Computed values

A C interstitial in Ti-Al compound TiAl3 (No. 139) (most favorable position, C surrounded by 4 Al and 2 Ti atoms, supplied by CH4 decomposition with H2 evolution) was studied in PBEsol on rescaled r²SCAN geometries (remark: not checked against measurements), where its solution energy E_sol excluding zero-point energy equals 1.71 eV and its solution energy including r2SCAN zero-point energy equals 1.17 eV. Within RPBE on rescaled r²SCAN geometries, Br bound to a monovacancy in Ru (No. 194) (Br coordination: 12 Ru, incl. E_f(vacancy), Br source: HBr, H2 released) (remark: not checked against measurements) is found to have a solution energy E_sol excluding zero-point energy of 4.60 eV and a solution energy including r2SCAN zero-point energy of 4.60 eV. Within PBEsol on r²SCAN geometries, Ge on Al's site in NiAl (Pm-3m) (rich limits set by the pure elements or spontaneous vacancies, ignoring other compounds) (remark: not checked against measurements) is found to have a heat of solution of bulk germanium at the Ni-rich limit of -0.47 eV and a heat of solution of bulk germanium at the Al-rich limit of 0.65 eV. H bound to the Al vacancy in Os-Al compound OsAl (No. 221) (1 Os and 3 Al around H, a single Os shifted from its regular site to one normally occupied by Al, counting the energy to form the vacancy, H2 gas as the H source, removed Al placed in a pure Al reservoir) was studied in PBEsol on rescaled r²SCAN geometries (remark: not checked against measurements), where its solution energy E_sol excluding zero-point energy equals 2.65 eV and its solution energy including r2SCAN zero-point energy equals 2.72 eV. A Cu-on-Si substitution in tantalum silicide TaSi2 (No. 180) (chemical potentials bounded by the elemental phases or spontaneous vacancy formation, competing compounds not considered) was studied in RPBE on r²SCAN geometries (remark: not checked against measurements), where its heat of solution of bulk copper at the Ta-rich limit equals 0.02 eV and its heat of solution of bulk copper at the Si-rich limit equals 0.68 eV. Within PBEsol on r²SCAN geometries, a Cu interstitial in Nb (No. 229) (remark: not checked against measurements) is found to have a dissolution energy of Cu, referenced to bulk Cu of 3.05 eV. Within r²SCAN on r²SCAN+rVV10 geometries, one NO molecule in Si44N62H26 supercell representing amorphous SiN:H with 20 at% H (energetically preferred site in one glass model, centered 1.69 Å from the nearest atom of the unperturbed network, closest approach N–N at 2.11 Å) (remark: not checked against measurements; the glass is a bond-switching model; the search can miss sites where the gas takes an electron or reacts) is found to have an energy of solution from the gas phase (negative if energetically favourable) of 0.39 eV. Within PBE0-D3(BJ) on r²SCAN+rVV10 geometries, one H2O molecule in Ta2O5 in non-crystalline form (lowest-energy solute site in one amorphous cell, centred 2.3 Å from the nearest atom of the solute-free host, minimum solute–host separation r(H–O) = 1.75 Å) (remark: not checked against measurements; a learned potential made the glass; for the intact gas, which may also react with the glass) is found to have an energy of solution from the gas phase (negative if energetically favourable) of -1.12 eV. Within r2SCAN, an interstitial calcium impurity in amorphous hydrogenated carbon (a-C:H, 36% H) (charge state +1, E_F at midgap, averaged over the lowest-energy site of each cell) (remark: not checked against measurements; the glass is a bond-switching model; the glass settled further in some cells; charge or spin leaves the guest in some cells) is found to have a dissolution energy relative to bulk Ca of 0.33 eV and an insertion energy relative to an isolated Ca atom of -1.78 eV. One Ar atom in borosilicate glass with four B to 15 Si (modelled as Si30B8O72) (at one cell's lowest site, centred 3.22 Å from the nearest atom of the undisturbed glass, closest contact Ar to O 3.27 Å) was studied in PBE0-D3(BJ) on r²SCAN+rVV10 geometries (remark: not checked against measurements; the glass is a bond-switching model), where its energy of solution from the gas phase (negative if energetically favourable) equals -0.23 eV. A Cr-on-Cu substitution in Cu-Al compound CuAl2 (No. 140) was studied in r2SCAN (remark: not checked against measurements), where its dissolution energy of Cr with elemental bulk Cr and Cu as reference states equals 1.02 eV. H bound to the Ti vacancy in titanium boride TiB2 (No. 191) (H coordinated by 1 B, vacancy formation energy included, H referenced to H2 gas and removed Ti to elemental Ti) was studied in r2SCAN (remark: not checked against measurements), where its solution energy E_sol excluding zero-point energy equals 5.55 eV and its solution energy E_sol including zero-point energy equals 5.61 eV. interstitial Na in amorphous Ta4N5 (relaxation started from the biggest holes in the network, averaged over sites) was studied in RPBE on r²SCAN geometries (remark: not checked against measurements; a learned potential made the glass; the glass settled further at some sites), where its dissolution energy relative to bulk Na equals 0.40 eV. interstitial Co in amorphous Si2N2O (charge state 0, averaged over the lowest-energy site in each cell) was studied in DD-PBE0 on r²SCAN geometries (remark: not checked against measurements; a learned potential made the glass; the guest binds to a flaw of the glass in some cells; the glass settled further in some cells; this method may prefer other sites), where its insertion energy relative to an isolated Co atom equals -1.88 eV. Within rev-vdW-DF2 on r²SCAN+rVV10 geometries, one HF molecule in hydrogenated amorphous silicon, with 10% H (modelled as H12Si108) (at one cell's lowest site, centred 2.89 Å from the nearest atom of the undisturbed glass, closest contact H to Si 2.28 Å) (remark: not checked against measurements; a learned potential made the glass; for the intact gas, which may also react with the glass) is found to have an energy of solution from the gas phase (negative if energetically favourable) of -0.20 eV. Within PBE0-D3(BJ) on r²SCAN+rVV10 geometries, one CO2 molecule in hydrogenated amorphous carbon (a-C:H) with 36% H (modelled as C96H54) (at one cell's lowest site, centred 2.69 Å from the nearest atom of the undisturbed glass, closest contact O to H 2.46 Å) (remark: not checked against measurements; the glass is a bond-switching model; for the intact gas, which may also react with the glass) is found to have an energy of solution from the gas phase (negative if energetically favourable) of -0.38 eV. An In-on-Ti substitution in titanium silicide TiSi2 (No. 70) was studied in r2SCAN (remark: not checked against measurements), where its dissolution energy of In with elemental bulk In and Ti as reference states equals 4.40 eV. Within optB86b-vdW on r²SCAN geometries, a Cu-on-vanadium substitution in vanadium aluminum carbide V2AlC (No. 194) (remark: not checked against measurements) is found to have a dissolution energy of Cu with elemental bulk Cu and V as reference states of 2.54 eV. One HF molecule in densified glassy SiO2 (lowest-energy solute site in one amorphous cell, centred 2.82 Å from the nearest atom of the solute-free host, minimum solute–host separation r(H–O) = 1.80 Å) was studied in PBE0-D3(BJ) on r²SCAN+rVV10 geometries (remark: not checked against measurements; the glass is a bond-switching model), where its energy of solution from the gas phase (negative if energetically favourable) equals -0.41 eV. Within r2SCAN, a Co interstitial in Ti2CN (No. 141) (chemically ordered alloy) (remark: not checked against measurements) is found to have a dissolution energy of Co, referenced to bulk Co of 5.56 eV. Within HSE06 on r²SCAN geometries, an extra Mg atom in amorphous SiO2 of low density (charge +1, Fermi level at mid-gap, mean over cells' lowest sites) (remark: not checked against measurements; the glass is a bond-switching model) is found to have an insertion energy relative to an isolated Mg atom of -0.91 eV. Within r2SCAN, an extra Zn atom in amorphous Al2SiO5 (charge +1, Fermi level at mid-gap, mean over cells' lowest sites) (remark: not checked against measurements; a learned potential made the glass) is found to have a dissolution energy relative to bulk Zn of 1.49 eV and an insertion energy relative to an isolated Zn atom of 0.02 eV. Within r2SCAN, interstitial Cu in amorphous Ta50C25N25 (relaxation started from the biggest holes in the network, averaged over sites) (remark: not checked against measurements; a learned potential made the glass) is found to have a dissolution energy relative to bulk Cu of 0.71 eV. Within r²SCAN+rVV10 on rescaled r²SCAN geometries, a F interstitial in Pt (No. 225) (preferred site, F with 4 Pt nearest neighbors, HF as F source and H2 as by-product) (remark: not checked against measurements; run without spin, though r2SCAN would give the crystal moments) is found to have a solution energy E_sol excluding zero-point energy of 5.16 eV and a solution energy including r2SCAN zero-point energy of 5.11 eV. One CH4 molecule in low-k organosilicate glass (SiCOH) with a 1:3 CH3:Si ratio (Si30C10O55H30 supercell) (energetically preferred site in one glass model, centered 2.52 Å from the nearest atom of the unperturbed network, closest approach H–H at 2.38 Å) was studied in r²SCAN on r²SCAN+rVV10 geometries (remark: not checked against measurements; the glass is a bond-switching model), where its energy of solution from the gas phase (negative if energetically favourable) equals -0.06 eV. interstitial Ti in amorphous Ti35Al15N50 (relaxation started from the biggest holes in the network, averaged over sites) was studied in r2SCAN (remark: not checked against measurements; a learned potential made the glass; the glass settled further at some sites), where its dissolution energy relative to bulk Ti equals -1.12 eV. Within r²SCAN+rVV10 on rescaled r²SCAN geometries, O bound to a monovacancy in Hf (No. 194) (O coordination: 5 Hf, incl. E_f(vacancy), O source: H2O, H2 released) (remark: not checked against measurements; a site further from the vacancy may bind it more) is found to have a solution energy E_sol excluding zero-point energy of -1.06 eV and a solution energy including r2SCAN zero-point energy of -1.29 eV. A substitutional Co dopant in Cu (No. 225) was studied in r2SCAN (remark: not checked against measurements), where its dissolution energy of Co, referenced to bulk Co equals 0.46 eV. Within r2SCAN, interstitial Na in amorphous Ta50Si20N30 (relaxation started from the biggest holes in the network, averaged over sites) (remark: not checked against measurements; a learned potential made the glass) is found to have a dissolution energy relative to bulk Na of 1.04 eV. La interstitial in amorphous SiOCN with an H content of 11% (charge state +3, E_F at midgap, averaged over the lowest-energy site of each cell) was studied in r2SCAN (remark: not checked against measurements; the glass is a bond-switching model), where its dissolution energy relative to bulk La equals 0.69 eV and its insertion energy relative to an isolated La atom equals -3.24 eV. an interstitial Zn atom in densified a-SiO2 (charge state +1, E_F at midgap, averaged over the lowest-energy site of each cell) was studied in HSE06 on r²SCAN geometries (remark: not checked against measurements; the glass is a bond-switching model), where its insertion energy relative to an isolated Zn atom equals 0.75 eV. Within r²SCAN+rVV10, one H2 molecule in Si2N2O in non-crystalline form (lowest-energy solute site in one amorphous cell, centred 2.46 Å from the nearest atom of the solute-free host, minimum solute–host separation r(H–O) = 2.21 Å) (remark: not checked against measurements; a learned potential made the glass) is found to have an energy of solution from the gas phase (negative if energetically favourable) of 0.03 eV and a vibrational zero-point contribution to the solution energy E_sol of 0.13 eV.